Calculated properties

According to hybrid DFT (HSE06), a defect pair of an iron-for-gallium substitution and an indium-for-gallium substitution (Fe_Ga–In_Ga) in hexagonal gallium nitride (charge +1, spin 2, about Cs symmetry, nucleus: N with 1 Fe at 1.94 Å and 3 Ga at 1.98 to 1.99 Å, 1.94 Å from the atom with the most spin) has a l = 1 component of the spin population in the atom's PAW sphere of 0.048 electrons.
At the BEEF-vdW on rev-vdW-DF2 geometries level, an ordered monolayer of the alcohol C10H5F17O (R-OH → RO* + ½ H2, R = 1H,1H,2H,2H-perfluorodecyl) on adsorbate-free Pt(111) surface (remark: this kind of calculation missed its lab check) shows a packing density with the lowest energy per molecule among 2.5, 3 and 3.75 of 2.50 molecules/nm².
According to binary-encounter-Bethe (BEB) theory on G0W0 levels//ωB97X-D3(BJ), gaseous CF2Cl2 (name: dichlorodifluoromethane) (remark: this method missed its lab check) has a maximum total electron-impact ionization cross section of 9.92 Å².
According to RPBE//rev-vdW-DF2, the reaction TiF4(g) + 3/2 Si2H6(g) → TiSi2(s) + SiF4(g) + 9/2 H2(g) (remark: this method missed its lab check, putting depositions too far uphill) has a reaction energy from total electronic energies of -0.69 eV, a free energy of reaction, ΔG_r, at 200 °C and a partial pressure of 1 bar for each gas of -2.02 eV, a free energy of reaction, ΔG_r, at 300 °C and a partial pressure of 1 bar for each gas of -2.27 eV and a free energy of reaction, ΔG_r, at 400 °C and a partial pressure of 1 bar for each gas of -2.52 eV.
At the optB88-vdW//rev-vdW-DF2 level, Al(CH3)2Cl* dissociation into Al(CH3)2* and Cl* on Al-terminated RuAl(100) with 13.0 preadsorbed F atoms per nm² (cell cross-section 1.07 nm^2) (remark: the same calculation in rev-vdW-DF2 missed its lab check on clean surfaces' barriers; the layer rearranges into a higher form than its reference, and a lower one may exist; any barrier to entering the layer is left out) shows an apparent activation energy relative to the gas-phase reactant of -1.23 eV.
According to ωB97M-V/SMD//B3LYP-D4, the second transition state in the aqueous cleavage of the Si-O bond of Si(CH3)(OH)2-OSiH3 (a cluster model of a low-k organosilicate) by acid hydrolysis with H3O⁺ (no further explicit waters, etchant at 1 mol/L, associative path; at this point: Si-O breaks) has a Wiberg bond index of the Si–O bond to the leaving group of 0.17, an intrinsic atomic orbital (IAO) charge on the Si center of 1.83 e and an IAO charge on the leaving O of -0.85 e.
According to r²SCAN+rVV10//rev-vdW-DF2, the HCHO* → HCO* + H* step on ZrSi2(021) with Si termination and axes c < a < b (remark: not checked against measurements) has a ΔE_r (each adsorbed species calculated separately) of 0.13 eV.
At the r²SCAN on HSE06 geometries level, a manganese-for-silicon substitution (Mn_Si) in 3C-silicon carbide (3C polytype, charge +1, spin 1, about Td symmetry, nucleus: C with 4 Si at 1.88 to 1.89 Å, 4.75 Å from the atom with the most spin, mean of 12 alike) (remark: may be spin-contaminated; in a test radical the isotropic part was over 25% off the all-electron value) shows a ¹³C isotropic hyperfine parameter a_iso of -0.20 MHz and an axial component b of the carbon-13 hyperfine tensor (A∥ = a + 2b) of -0.26 MHz.
At the PBEsol ΔSCF on r²SCAN+rVV10 geometries level, an O atom (in HOZn; bonded to H and Zn, and to Zn of the surface) of the adsorbed product of the step O-ZnEt* + OH → O-Zn(OH)* + Et (earlier: ZnEt2 binds at O-H and loses Et as C2H6) on hydroxylated w-ZnO(0001) with a bridging OH coverage of 5.6 nm⁻² (surface coverage 0.92 nm⁻²) (remark: its lab check passed, but had no case like this; the slab has an unscreened polarization field; the slab's own field lowers the top's lines by roughly 0.2 eV against the substrate's; the product may have lower forms) shows an O 1s binding energy (referenced to the vacuum level of the adsorbate-free surface, calibrated to one measured line) of 534.81 eV and a ΔBE(O 1s) vs. the substrate peak of 1.29 eV.
At the rev-vdW-DF2 level, the sublimation 1/2 Ti2(thd)2(OiPr)6(s) → TiC20H40O5(g) (molecular crystal (P-1, 1 f.u. per primitive cell), hypothetical Hf-analogue packing, disordered crystal modelled with a single ordered arrangement) (remark: this method missed its lab check on differences between like compounds) shows a zero-point energy change on sublimation of -5.6 kJ/mol.
At the DFT (r2SCAN) level, an In atom (bonded to 6 O; 2.90 Å from the defect) at interstitial H (charge +1; as a hydroxyl; nearest metals Ga at 2.5 Å, Zn at 2.6 Å, Zn at 2.8 Å, In at 2.9 Å and In at 2.9 Å) in a-InGaZnO (In:Ga:Zn = 2:3:1) (remark: not checked against measurements; a learned potential made the glass; without the cell's charged background, about 0.2 eV higher per unit of positive charge; with the core hole its sign may differ) shows an In 1s binding energy shift without final-state effects, relative to the In average in the defect-free film of -0.01 eV and a ΔE_B(In 1s, initial state) with respect to the same site in the defect-free cell of 0.10 eV.
According to DFT (PBEsol), antipolar orthorhombic (Pbca) HfO2 with Ce on 12.5% of the cation sites (clamped to the polar phase's (111) plane at +2% biaxial strain, in its own lowest orientation, one quasi-random Hf28Ce4O64 cell) (remark: not checked against measurements) has a ΔE vs. polar Pca21 film of 3.2 meV per formula unit.